First-principles data

Calculations on CdGeTeO6 (P312) with HSE06 yield a theoretical least direct gap of 4.30 eV.
Calculations on magnesium lead silicide (Mg6Pb2Si) (Immm) with r²SCAN yield a volume of 24.7 Å³/atom.
With a hydrogen-like model (on r2SCAN's band mass), we obtain for interstitial Na in HgGa4Sb4Te (R3m) (remark: a hydrogen-like estimate) a defect's donor level, below the conduction-band bottom of 0.00 eV and a defect's deepest level, from the nearer band edge of 0.00 eV.
With r²SCAN, we obtain for Pt15CdSi24 (P3m1) a density of 9.54 g/cm³, an energy above competing phases of 69 meV/atom, a cohesive energy of 5.41 eV/atom and a states at Fermi level of 0.25 per eV per atom.
Calculations on calcium indium antimonide (Ca5In2Sb6) (Pbam) with r2SCAN+rVV10 yield a magnetic moment of 0.00 μB/atom.
With r²SCAN, we obtain for CaGeN (P4/nmm) a density of 4.42 g/cm³, an energy above competing phases of 29 meV/atom, a cohesive energy of 4.36 eV/atom and a states at Fermi level of 0.17 per eV per atom.
With LDA, we obtain for platinum zinc antimonide (Pt9Zn2Sb) (P4/mmm) a magnetic moment of 0.00 μB/atom.
With r2SCAN+rVV10, we obtain for In2GeS (I-42d) a volume of 27.4 Å³/atom.
With the study of adsorption in HSE06+D4 (starting from r2SCAN's structures), we obtain for the (110) surface of silver cadmium indium sulfide (AgCd2InS4) (Pmn21) (slab: large) an adsorption energy of CO by HSE06+D4 of -0.37 eV.
Calculations on MgCd2Se2S (Cmc21) with derived from HSE06, and from the study of doping limits (r2SCAN+rVV10, against HSE06's band edges) yield a span between the two doping limits of 3.01 eV.
Calculations on Ti6N5 (C2/m) with PBEsol yield a bulk modulus of 250 GPa.
With r2SCAN linear response, we obtain for the Fe-Co-Ga compound FeCo4Ga (C2/m) (transition: Curie) a mean-field Curie temperature by linear response of 2292 K, a Curie-Weiss temperature by linear response of 2251 K, a magnon bandwidth by linear response of 1222 meV and a spin-wave stiffness by linear response of 577 meV Å².